Formula	Case	Theory	Remark	Binding energy (positive if bound) relative to interstitial H 7.0 Å into the 4H-SiC (Fermi level at the VBM of 4H-SiC) [eV]
Si-site C complexed with H in the vicinity of the interface between SiO2 and basal-plane 4H-SiC	0.8 Å into the 4H-SiC from its (0001) silicon-face interface with SiO2 (interface 1)	HSE06 hybrid DFT	one site in one model; includes a wider rearrangement of the stack; the passivant doesn't stay bonded at the defect; its depth differs with its charge; not checked against measurements	1.31